compound; symmetry; case; method; remark; d(Zr–N) of the most stretched bond at shear strain γ = 35% [Å]; d(Zr–N) of the most stretched bond at shear strain γ = 38.5% [Å]; d(Zr–N) of the most stretched bond at shear strain γ = 42% [Å]; d(Zr–N) of the most stretched bond at shear strain γ = 43.8% [Å]
ZrN; Fm-3m; in shear on (110) along [001], other stresses relaxed; r²SCAN; past the first instability in r2SCAN; 2.380; 2.407; 2.440; 2.459